First-principles data

LAK ΔSCF on r2SCAN geometries gives a Zn atom (neighbours O at 1.89, 2.04, 2.04 and 2.14 Å; nearest metal Ga at 2.70 Å) in a-InGaZnO4 (low density, 4.75 g/cc) (defect-free, quenched sample 8) (remark: not checked against measurements; a learned potential made the glass) a core-level Zn 2p binding-energy shift (relative to its element's mean in the defect-free film) of 0.57 eV.